InGaZnO4 in a low-density amorphous state at 4.75 g/cm³, O atom (bonded to 1 Ga and 2 Zn at 1.79 to 1.92 Å), pristine, quenched model 4; r2SCAN meta-GGA (remark: such values missed their lab check; a learned potential made the glass); NQCC C_Q for ¹⁷O: -4.74 MHz; asymmetry parameter of the nuclear quadrupole interaction: 0.79